hybrid DFT (HSE06) gives C on O's site with added F near the interface of amorphous Al2O3 on amorphous InGaZnO4 (1.2 Å into the amorphous InGaZnO4 from interface 1) (remark: one site in one model; includes a wider rearrangement of the stack; not checked against measurements) a binding energy E_b referenced to an isolated F atom, positive for a bound state, with the defect charge unchanged at +2 of 3.78 eV and a binding energy E_b referenced to an isolated F atom, positive for a bound state, with the defect charge unchanged at +1 of 3.60 eV.
DFT (r2SCAN) gives V_O–F complex near the a-SiO₂/a-InGaZnO₄ interface, model 2 (d_int = 3.4 Å (in a-InGaZnO₄, from interface #2)) (remark: one site in one model; not checked against measurements) a binding energy E_b referenced to an isolated F atom, positive for a bound state, with the defect charge unchanged at +1 of 5.97 eV and a binding energy E_b referenced to an isolated F atom, positive for a bound state, for the Fermi level at the conduction band minimum of amorphous InGaZnO₄ of 5.70 eV.
hybrid DFT (HSE06) predicts that O vacancy with added F near the amorphous Al₂O₃/amorphous InGaZn₄O₇ interface (d_int = 2.2 Å (in a-InGaZn₄O₇, from interface #1)) (remark: one site in one model; not checked against measurements) has a binding energy E_b referenced to an isolated F atom, positive for a bound state, with the defect charge unchanged at +1 of 6.04 eV and a binding energy E_b referenced to an isolated F atom, positive for a bound state, for the Fermi level at the conduction band minimum of amorphous InGaZn₄O₇ of 5.20 eV.
hybrid DFT (HSE06) predicts that a Si dangling bond (backed by three O) with added F near the interface of SiO2 on Si(001) (model 4) (d_int = 3.3 Å (in a-SiO₂, from interface #1)) (remark: one site in one model; the site was built around H, so may be tight; a lower structure may be missing; not checked against measurements) has a binding energy E_b referenced to an isolated F atom, positive for a bound state, with the defect charge unchanged at 0 of 6.91 eV and a F binding energy with respect to the isolated atom, Fermi energy at the conduction-band edge of Si (positive if binding is favourable) of 6.91 eV.
HISS gives an N vacancy with added F near the interface of Al2O3 on GaN(0001) (Ga-face GaN(0001)/Al₂O₃, interface no. 1, 1.5 Å on the GaN side) (remark: one site in one model; the defect moves or rebonds away from this site; includes a wider rearrangement of the stack; not checked against measurements) a binding energy E_b referenced to an isolated F atom, positive for a bound state, with the defect charge unchanged at +2 of 4.77 eV, a binding energy E_b referenced to an isolated F atom, positive for a bound state, with the defect charge unchanged at +1 of 2.91 eV, an E_bind(F) (relative to the isolated atom, ε_F at the VBM of GaN, positive if exothermic) of 2.18 eV and a F removal energy referenced to the free atom at E_F = (E_c + E_v)/2 of GaN (positive if bound) of 3.98 eV.